aqueous complexation reaction [Al(H2O)6]³⁺ + C2H4NO2⁻ = [Al(C2H4NO2)(H2O)4]²⁺ + 2 H2O, ligand, in any protonation state: glycinate | ωB97M-V/SMD//B3LYP-D4 with 12 explicit outer waters (remark: this method missed its lab check; the method's mean absolute error on like measurements is 2.5 log units) | log K for binding at 25 °C 8.1 | standard reaction Gibbs energy at 25 °C -46.2 kJ/mol
interstitial H near the a-HfO2/a-In2O3 interface, 0.6 Å into the amorphous In2O3 from interface 1, bonded to 1 O at charge +1, bonded to 2 Hf + 1 In at charge -1, Fermi level at the VBM of amorphous In2O3, against H2 molecules | HISS (remark: one site in one model; its depth differs with its charge; not checked against measurements) | E_form(q = +1) -3.62 eV
bromine-passivated Si(100)-2×1 surface with a single Br on every dimer atom, Cl atom (in CH3AlCl; bonded to Al) of reacted AlMe2Cl (split into CH3AlBrCl (with Br from the slab, with no bond to the surface) and CH3 (on Si)), coverage 0.85 per nm² | r²SCAN on r²SCAN+rVV10 geometries (remark: other products may be lower) | ground-state Bader charge of Cl -0.81 e | Q_Bader of Cl (final state, incl. core-hole charge) 0.01 e | change in adsorbate Bader electron population from the ground state to the core-hole state (overestimates electron transfer) 0.17
Sb-doped α-Ga2O3 (R-3c) with 3.12% of the Ga sites substituted (1.3×10²¹ cm⁻³), periodic array of neutral dopants, at the undoped r2SCAN lattice, no spin-orbit coupling | r²SCAN (remark: not checked against measurements) | theoretical mean energy of the Sb s level in the gap above the valence band edge 2.62 eV | theoretical Sb s in-gap band minimum above the valence-band edge 2.35 eV | theoretical Sb s gap-band top above the valence-band top 2.68 eV | occupation fraction of the Sb s-derived gap state 100 % | percentage of the Sb s defect level within the gap projected onto Sb 34 %
indium gallium oxide (amorphous, 2 In per 1 Ga), O atom (neighbours Ga at 1.89 Å (which has 4 O), Ga at 1.93 Å (4 O), In at 2.17 Å (5 O), In at 2.56 Å (5 O); 1.69 Å from the defect) at an O vacancy (charge +2; the missing O was bonded to 3 In and 1 Ga; nearest metals In at 2.1 Å, Ga at 2.1 Å, In at 2.4 Å, In at 2.7 Å and Ga at 3.1 Å) | LAK with a full core hole on r²SCAN geometries (remark: such values missed their lab check; a learned potential made the glass) | shift in the O K-edge absorption threshold with respect to the same atom without the defect 0.52 eV | defect-induced shift of the same atom's O K-edge absorption centroid -0.17 eV
crystalline GaF3 in R-3c, etch reaction GaF3(s) + THF(g) → GaF3(THF)(g) | HSE06-D3(BJ)//r²SCAN+rVV10 (remark: only r2SCAN+rVV10 has a lab check's verdict) | overall reaction energy per atom removed 1.16 eV
thermal ALD of RuAl on Al-terminated RuAl(100) from Ru(Me-amd)2(CO)2, then Al(CH3)2Cl, then H2, doses: 10 Pa for 2 s then 100 Pa for 10 s then 100 Pa for 10 s, with 5 s purges, Me-amd: N,N'-dimethylacetamidinate | a mean-field microkinetic model on optB88-vdW//rev-vdW-DF2 (worse than guessing on published processes) (remark: this model missed its lab check; depends on steps whose barriers are unknown; growth from the precursor alone may be false; the precursor already loosens a ligand as it lands; the model has no sink for the precursor's carbon, so any that stays limits growth; no growth of RuAl, with solid AlN favoured; that may be false, as this functional puts deposition too far uphill) | net Al loading per cycle at T = 300 °C 0.0052 atoms/nm²
HfSiO4 in I4_1/amd, vanadium on the hafnium site, charge -1, spin 1, about Cs symmetry, nucleus: O with 1 Si at 1.62 Å, 1 Hf at 2.10 Å and 1 V at 2.28 Å, 2.28 Å from the atom with the most spin | HSE06 | oxygen-17 hyperfine interaction tensor eigenvalue closest to zero 0.81 MHz | intermediate-magnitude principal value of the ¹⁷O hyperfine tensor 0.96 MHz | ¹⁷O principal hyperfine coupling constant (largest in magnitude) 2.65 MHz | core spin-polarisation contribution to A_iso(¹⁷O) -0.90 MHz
rutile TiO2 with 1 W for Ti and 2 N for O in 16 formula units, lowest arrangement found, stress-free, space group Fmm2, the ideal rutile cell's axes a ≤ b | GGA-PBEsol (remark: the same calculation in PBEsol on the r2SCAN+rVV10 structure missed its lab check) | ε∞,aa 7.61 | high-frequency dielectric constant along b 7.61 | high-frequency dielectric constant along c 8.87
amorphous-phase Ga2O3, reaction Ga-O + NH3 → Ga-NH2 + H-O of one molecule with one Ga-O bond, at one 1.88 Å bond picked as typical, with the attacked Ga bonded to 4 O, and the leaving O to 3 Ga at angles of 123° and 136° to the bond, before the molecule comes | r²SCAN+rVV10 (remark: a learned potential made the glass) | net Bader charge of the gallium atom under attack 1.94 e | atoms-in-molecules (AIM) net charge of the leaving oxygen -1.33 e
free-standing (011) slab of monoclinic (P21/c) Hf0.5Zr0.5O2 with 8 cation layers, Hf and Zr in alternate planes, with 3 HCl taken up on each face per 38 Å² cell | one-shot HSE06 on r²SCAN+rVV10 orbitals and geometries (remark: not checked against measurements; some molecules are loosely bound and turn easily; sensitive to the arrangement of H) | ionization energy shift with respect to the bare film (referenced to the bulk band edge, average of both faces) 2.07 eV
step MoBr4* + SiI3* → MoBr3* + SiBrI3* on the Si-terminated (10-11) facet of hexagonal MoSi2 | RPBE//rev-vdW-DF2 (remark: this method puts whole depositions too far uphill; the surface itself rearranges; an adsorbate has partly split) | ΔE_rxn (species adsorbed separately) 0.18 eV
hydroxylated α-cristobalite SiO2(101) (single silanols, 4.9 OH/nm²), band of the antisymmetric C-H stretch of CH3 bonded to N (the higher in wavenumber of 2 such; 9 modes per cell) at the reacting site after the step Zn-O-H* + Hf(NMe2)4 → Zn-O-Hf(NMe2)3* + HNMe2 (earlier: ZnMe2 binds at O-H and loses Me as CH4, then H2O replaces the grafted group's Me with OH, releasing CH4), 1.6 nm² cell | rev-vdW-DF2 (remark: such values missed their lab check in r2SCAN+rVV10; the product may have lower forms) | harmonic vibrational frequency (intensity-weighted average) 2949 cm⁻¹
amorphous mixed oxide of indium, gallium and zinc in the atomic proportions 2:3:1, O atom (neighbours In at 2.07 Å (which has 5 O), In at 2.13 Å (6 O), In at 2.15 Å (6 O), In at 2.54 Å (4 O); 3.6 Å from the defect) at an O vacancy holding one H (charge -1; as H on metal; the missing O was bonded to 1 In and 2 Ga; nearest metals Ga at 1.7 Å, In at 1.8 Å, Ga at 2.1 Å, Ga at 3.0 Å and Ga at 3.5 Å) | HSE06 ΔSCF on r²SCAN geometries (remark: not checked against measurements; a learned potential made the glass; the structure isn't a minimum in HSE06; metals trap two of the electrons, and in HSE06 such forms are almost never as stable as charge +1; includes a lasting rearrangement of the glass; without the cell's charged background, about 0.2 eV higher per unit of positive charge) | O 1s core-level binding energy shift relative to the O average in the defect-free film -0.61 eV
amorphous In-Ga-Zn oxide (In:Ga:Zn = 1:3:6), O atom (bonded to 1 Ga and 3 Zn; 3.42 Å from the defect) at interstitial H (charge -1; as a hydroxyl; nearest metals Zn at 2.6 Å, Zn at 2.6 Å, Zn at 2.6 Å, Ga at 2.6 Å and Zn at 2.8 Å) | HSE06 on r²SCAN geometries (remark: such values missed their lab check; a learned potential made the glass; it may ionize in a larger cell; metals trap two of the electrons, and in HSE06 such forms are almost never as stable as charge +1; includes a lasting rearrangement of the glass) | ¹⁷O quadrupole coupling constant (C_Q) -3.01 MHz
cyclo[CH(O)CHCHCHCH]_ads → Cp_ads + O_ads on the (100) facet of Rh | RPBE//rev-vdW-DF2 | forward activation barrier from the adsorbed reactant 0.75 eV
La5Cu4As4O4Cl2 in I4/mmm, r2SCAN structure | HSE06 | Sharvin conductance per unit area through the (001) plane 0.000291 ×10¹⁵ S/m² | Sharvin conductance per unit area through the (100) plane 0.156 ×10¹⁵ S/m² | Sharvin conductance per unit area through the (110) plane 0.137 ×10¹⁵ S/m² | Sharvin conductance per unit area through the (101) plane 0.155 ×10¹⁵ S/m² | Sharvin conductance per unit area through the (111) plane 0.136 ×10¹⁵ S/m²
polar orthorhombic (Pca21) Hf0.75Zr0.25O2 with Si on 3.12% of the cation sites, stress-free, one quasi-random Hf23Zr8SiO64 cell, single domain, axis 1 the long one and 3 along the polarization as counted from fluorite | r²SCAN (remark: not checked against measurements) | C11 318 GPa | C22 381 GPa | C33 389 GPa | C23 126 GPa | C13 89 GPa | C12 116 GPa
InGaZnO4 in a low-density amorphous state at 5.24 g/cm³, O atom (bonded to 2 Ga and 1 Zn; 3.48 Å from the defect) at an O vacancy (charge +2; the missing O was bonded to 1 In, 1 Ga and 1 Zn; nearest metals Zn at 1.8 Å, In at 2.3 Å, Ga at 2.5 Å, Ga at 3.5 Å and In at 4.0 Å) | r²SCAN (remark: not checked against measurements; a learned potential made the glass; includes a lasting rearrangement of the glass; without the cell's charged background, about 0.2 eV higher per unit of positive charge; with the core hole its sign may differ) | initial-state oxygen 1s core-electron binding energy minus its mean value in the film without defects 0.48 eV | defect-induced initial-state shift in the O 1s binding energy of the same atom 0.16 eV
amorphous mixed oxide of indium, gallium and zinc in the atomic proportions 2:1:1, O atom (bonded to 3 In and 1 Zn; 2.33 Å from the defect) at an O vacancy (charge +2; the missing O was bonded to 3 In and 1 Ga; nearest metals In at 2.2 Å, In at 2.3 Å, Ga at 2.4 Å, In at 2.5 Å and In at 3.3 Å) | HSE06 on r²SCAN geometries (remark: such values missed their lab check; a learned potential made the glass) | ¹⁷O quadrupole coupling constant (C_Q) -3.30 MHz
clean α-Al2O3(0001), reaction Al* + 3 HCl(g) + CH3CN(g) → Al vacancy holding 3 H + AlCl3(CH3CN)(g) at a top Al atom (originally bonded to 3 O), 1.37 nm² cell | r²SCAN+rVV10 (remark: not checked against measurements) | overall reaction energy per atom removed -2.70 eV
otherwise clean (10-10)-oriented GaN surface, reaction B(C2H5)3(g) + NH2* → NH(B(C2H5)2)* + C2H6(g) (exchange with a surface group; the two bonds swap partners) at a surface Ga atom, a neighbouring N bears H, 1.32 nm² cell | r²SCAN+rVV10 | d(B-N) of the new bond, product 1.41 Å
AlN:Mg,Si (8.33 and 8.33 cat%, respectively), layered hexagonal structure with the layers fixed flat, clamped to the wurtzite phase's (0001) plane at +2% biaxial strain, one quasi-random Al40Mg4Si4N48 cell | r²SCAN+rVV10 (remark: not checked against measurements) | unit-cell parameter a 3.171 Å | c-axis lattice constant 4.297 Å
amorphous mixed oxide of indium, gallium and zinc in the atomic proportions 2:1:2, 28 In atoms, defect-free, quenched sample 6 | r²SCAN with semicore states (remark: such values missed their lab check, which had only other elements; a learned potential made the glass) | all-site mean magnitude of C_Q (e²qQ/h) for ¹¹⁵In 207 MHz | mean abs(C_Q) of ¹¹⁵In (4 sites, In–O CN = 4) 262 MHz | mean abs(C_Q) of ¹¹⁵In (13 sites, In–O CN = 5) 219 MHz | mean abs(C_Q) of ¹¹⁵In (11 sites, In–O CN = 6) 173 MHz